Simulation summary

Cd5HgTe6 [P31m] was studied in Stillinger-Weber (force field), where its second-order elastic constant C44 equals 17.25 GPa, its VRH Poisson's ratio equals 0.306, its polycrystalline longitudinal sound velocity equals 3.299 km s⁻¹, its transverse wave speed cT in a polycrystalline solid equals 1.744 km s⁻¹ and its θD^el equals 179.2 K.

Within MACE-MPA-0+D3(BJ) (machine-learned potential), Ba2ZrPdO6 [Fm-3m, #225] is found to have an isotropic shear modulus μ (Hill approximation) of 71.87 GPa, a Young's modulus E in the Hill approximation of 184.3 GPa, a second-order elastic constant C11 of 255.1 GPa, a second-order elastic constant C12 of 84.14 GPa, a second-order elastic constant C44 of 64.01 GPa and a VRH Poisson's ratio of 0.282.

Within r2SCAN, Au5AgSi [P4/mmm, #123] is found to have a volumetric mass density of 15.13 g cm⁻³, an avg. NN distance rNN of 2.660 angstrom, a unit-cell parameter a of 4.193 angstrom, a unit-cell parameter c of 6.997 angstrom and an average nearest-neighbor distance at the 8-coordinate Si site of 2.553 angstrom.

Au2AgIn [I4/mmm, #139] was studied in PBEsol, where its incompressibility equals 128 GPa.